With r2SCAN+rVV10, we obtain for the reaction C3H9Si* + H2 → C3H10Si + H* at a full inhibitor layer of hexamethyldisilazane (bound by SiMe3(NHSiMe3) + H* → SiC3H9* + SiC3H11N; 0.7 per nm²) on methylated amorphous SiO$_{2}$ as a model for SiOCH, with 2.8 Si–CH$_{3}$ nm⁻² and 1.4 OH nm⁻² (1.45 nm² cell) (remark: one patch of a glass that a learned potential made; the slab may have a lower form) a Bader charge of the reacting O atom at the transition state of -1.56 e and a Bader charge of the reacting Si atom at the transition state of 2.95 e.
With HSE06 on r2SCAN geometries, we obtain for a Zn atom (bonded to 4 O; 2.36 Å from the defect) at interstitial H (charge -1; as a hydroxyl; nearest metals Zn at 2.4 Å, Ga at 2.4 Å, Zn at 2.7 Å, In at 3.1 Å and In at 3.3 Å) in amorphous InGaZnO$_{4}$ (remark: such values missed their lab check; a learned potential made the glass; metals trap two of the electrons, and in HSE06 such forms are almost never as stable as charge +1; includes a lasting rearrangement of the glass; the sign means little, as η is near 1) a quadrupole coupling C_Q of ⁶⁷Zn of -22.7 MHz.
Calculations on thermal Ru ALD on a Ru(0001) substrate (precursor: Ru(ethylbenzene)(1,3-butadiene), first co-reactant: O$_{3}$, second co-reactant: H$_{2}$) (doses: 10 Pa for 2 s then 100 Pa for 10 s then 100 Pa for 10 s, with 5 s purges, PhEt: ethylbenzene) with a mean-field microkinetic model on r2SCAN+rVV10//rev-vdW-DF2 (worse than guessing on published processes) (remark: this model missed its lab check; the precursor already loosens a ligand as it lands; the model has no sink for the precursor's carbon, so any that stays limits growth; self-limited growth) yield a net Ru growth per cycle (200 °C) of 1.7 atoms/nm², a net Ru growth per cycle (300 °C) of 1.7 atoms/nm² and a net Ru growth per cycle (400 °C) of 1.7 atoms/nm².
With r2SCAN+rVV10, we obtain for atomic O adsorbed on a free monolayer of MoS2, with one top S in 16 missing (coverage 0.72 per nm²) a deformation energy of the surface of 0.07 eV, an interaction energy of the deformed adsorbate and surface of -7.22 eV, a nonlocal dispersion term of the adsorption energy of -0.13 eV, a zero-point energy change on adsorption of 0.09 eV and a highest harmonic wavenumber of the adsorbate of 547 cm-1.
Calculations on the reaction SiH(NMe2)3 → Si(NMe2)3* + H* (SiH(NMe2)3 = tris(dimethylamino)silane) at a full inhibitor layer of butanethiol (bound by BuSH → C4H9* + S* + ½ H2; 2.7 per nm²), less one molecule per cell, on bare W(110) (1.48 nm² cell) with r2SCAN+rVV10 (remark: not checked against measurements; the inhibitors move aside, over an unknown barrier) yield a reaction energy (from the separated reactants to the adsorbed products) of -2.15 eV.
With transition-state theory on rev-vdW-DF2//r2SCAN+rVV10, we obtain for the reaction O-H* + SiMe3(NMe2) → O-SiMe3* + HNMe2 (SiMe3(NMe2) = (dimethylamino)trimethylsilane) on amorphous Si$_{2}$N$_{2}$O surface model with NH$_{2}$, OH and NH groups at respective areal densities of 1.7, 3.4 and 3.4 nm⁻² (1.18 nm² cell, gas at 10 Pa) (remark: this method missed its lab check on sticking probabilities; its edge-sharing tetrahedra may be unusually reactive; one patch of a glass that a learned potential made; the slab has a lower form) a Arrhenius activation energy of the reaction from the adsorbed state (250 °C) of 0.51 eV, a log10 of the rate constant of the reaction from the adsorbed state in s⁻¹ (250 °C) of 6.5, a log10 of the reverse rate constant in s⁻¹ (250 °C) of 0.7 and a log10 of the reaction probability per collision (250 °C) of -5.6.
With PBEsol, we obtain for the band of the bend of OH bonded to two Hf (the 2nd highest in wavenumber of 3 such; 4 modes per cell) at the reacting site before the step O-H* + HfCl4 → O-HfCl3* + HCl on hydroxylated (001) surface of monoclinic HfO$_{2}$ with 7.6 bridging OH groups per nm² (1.1 nm² cell) (remark: not checked against measurements; rough, from few k-points) an infrared intensity (per cell, summed over both in-plane directions) of 1400 km/mol.
Calculations on NH2N adsorbed on Mo(111) with RPBE//rev-vdW-DF2 (remark: the same calculation in rev-vdW-DF2 missed its lab check) yield a formation energy (against NH3(g) and H2(g)) of 1.05 eV.